Crystal  Theory  Remark  Result  measured
Zr₃Si₂/Si(111) contact, with N segregation  r²SCAN with HSE06 band edges  this method failed its lab check  electron barrier 0.37 eV; hole barrier 0.75 eV  -
Rh(001)/LaInO₃(100) (orthorhombic perovskite type) interface  r²SCAN+rVV10 with HSE06 band edges  -  electron barrier 1.75 eV  -
amorphous La0.7Be0.3O0.82N0.35 on GaSb  r²SCAN with hybrid band edges  a learned potential made the glass; this method failed its lab check  electron barrier 1.613 eV; hole barrier 1.289 eV  -
Rh(001) on Si-ended La2SiO5(010) (X1 oxyorthosilicate structure)  r²SCAN+rVV10 with HSE06 band edges  -  electron barrier 2.84 eV  -
Cr₃Ge/GaSb(110) contact  r²SCAN with HSE06 band edges  this method failed its lab check  electron barrier 0.38 eV; hole barrier 0.16 eV  -
Ni₃B/c-BN(110) contact  r²SCAN with HSE06 band edges  this method failed its lab check  electron barrier 2.78 eV; hole barrier 3.01 eV  -
P6/mmm CoSn(101̄0) on top of P4̄m2 AlInP₂(001) [zincblende (100)]  r²SCAN+rVV10 with HSE06 band edges  this method failed a lab check: a barrier's change between two metals on one substrate  electron barrier 1.26 eV; hole barrier 0.93 eV  -
Sr₀.₅Ta₀.₅O₁.₀₇N₀.₄₆ on top of 4H-SiC  r²SCAN with hybrid band edges  a learned potential made the glass; this method failed a lab check: barrier for electrons  electron barrier 0.248 eV  -
Ga₂Hf₂O₇ on top of InGaAs₂  r²SCAN with hybrid band edges  a learned potential made the glass; this method failed its lab check  electron barrier 2.146 eV; hole barrier 2.93 eV  -
P6₃/mmc Er(0001) on top of Fm3̄m GeTe(100)  r²SCAN+rVV10 with HSE06 band edges  this method failed a lab check: a barrier's change between two metals on one substrate; 4f levels left out  electron barrier 0.25 eV; hole barrier 0.03 eV  -
WSi₂/Si(111) contact, with Li segregation  r²SCAN with HSE06 band edges  this method failed its lab check  electron barrier 0.50 eV; hole barrier 0.61 eV  -
ErGa₂/Si(001) contact  r²SCAN with HSE06 band edges  this method failed its lab check; 4f levels left out  electron barrier 0.17 eV; hole barrier 0.95 eV  -
Cr3Ge on InP(001)  r²SCAN with HSE06 band edges  this method failed its lab check  electron barrier 0.49 eV; hole barrier 0.84 eV  -
Au(111)/SnO₂(110) (rutile type) interface  r²SCAN+rVV10 with HSE06 band edges  -  electron barrier 0.01 eV  Au on SnO2: Schottky barrier for electrons = 0.98 eV (298 K, photoresponse)
Fd3̄m Fe₃O₄(100) on top of Fm3̄m GeTe(100)  r²SCAN+rVV10 with HSE06 band edges  this method failed a lab check: a barrier's change between two metals on one substrate  electron barrier 0.17 eV; hole barrier 0.11 eV  -
Ga(010) on ThO2(110) (fluorite structure)  r²SCAN+rVV10 with HSE06 band edges  -  electron barrier 2.77 eV  -
Hf₀.₆Si₀.₄O₁.₂₂N₀.₅₂ on top of monolayer WSe₂  r²SCAN with hybrid band edges  a learned potential made the glass; this method failed its lab check  electron barrier 1.407 eV; hole barrier 1.985 eV  -
Rh(001)/KBr(110) (rock salt type) interface  r²SCAN+rVV10 with HSE06 band edges  -  electron barrier 2.24 eV  -
Hf/CdTe(110) contact  r²SCAN with HSE06 band edges  this method failed a lab check: a barrier's change between two contacts on one III–V crystal; this method failed a lab check: a barrier's change between two nitrides or other such compounds on Si or Ge  electron barrier -0.24 eV; hole barrier 1.48 eV  -
P2₁/c MoO₂(101̄) on top of Cmce BaSiN₂(010)  r²SCAN+rVV10 with HSE06 band edges  this method failed a lab check: a barrier's change between two metals on one substrate  electron barrier 3.72 eV; hole barrier 0.42 eV  -
MoNi₃/Ge(001) contact  r²SCAN with HSE06 band edges  this method failed its lab check  electron barrier 0.55 eV; hole barrier 0.11 eV  -
TiTe/Si(111) contact  r²SCAN with HSE06 band edges  this method failed its lab check  electron barrier 0.28 eV; hole barrier 0.84 eV  -
P2₁/m HfTe₃(001) on top of Fddd SrN₆(011)  r²SCAN+rVV10 with HSE06 band edges  this method failed a lab check: a barrier's change between two metals on one substrate  electron barrier 2.81 eV; hole barrier 2.10 eV  -
Al(001)/Hf-ended SrHfO₃(101) (orthorhombic perovskite type) interface  r²SCAN+rVV10 with HSE06 band edges  -  electron barrier 1.69 eV  -
Pm-3m YPt3(100) on Fd-3m CoAl2O4(100)  r²SCAN+rVV10 with HSE06 band edges  this method failed a lab check: a barrier's change between two metals on one substrate  electron barrier 3.10 eV; hole barrier 1.99 eV  -
Cmcm TiSi₂(010) on top of Cmc2₁ SrBi₂Ta₂O₉(100)  r²SCAN+rVV10 with HSE06 band edges  this method failed a lab check: a barrier's change between two metals on one substrate  electron barrier 0.47 eV; hole barrier 3.27 eV  -
Au(111) on PbO(001) (litharge structure)  r²SCAN+rVV10 with HSE06 band edges  -  electron barrier 1.06 eV  -
P4₂/mnm MoO₂(100) on top of Fm3̄m RbF(100)  r²SCAN+rVV10 with HSE06 band edges  this method failed a lab check: a barrier's change between two metals on one substrate  electron barrier 6.35 eV; hole barrier 1.39 eV  -
Zn on GaSb(110)  r²SCAN with HSE06 band edges  this method failed a lab check: a barrier's change between two contacts on one III–V crystal; this method failed a lab check: a barrier's change between two nitrides or other such compounds on Si or Ge  electron barrier 0.46 eV; hole barrier 0.07 eV  -
Al₀.₇Ca₀.₃O₁.₃₅ on top of SiGe₃  r²SCAN with hybrid band edges  a learned potential made the glass; this method failed its lab check  electron barrier 2.536 eV; hole barrier 3.516 eV  -
amorphous Ta0.9Nb0.1O2.5 on 4H-SiC  r²SCAN with hybrid band edges  a learned potential made the glass; this method failed a lab check: barrier for electrons  electron barrier 0.211 eV  -
P4̄2₁c Pd₄S(100) on top of Pnma Sb₂S₃(100)  r²SCAN+rVV10 with HSE06 band edges  this method failed a lab check: a barrier's change between two metals on one substrate  electron barrier 0.94 eV; hole barrier 0.85 eV  -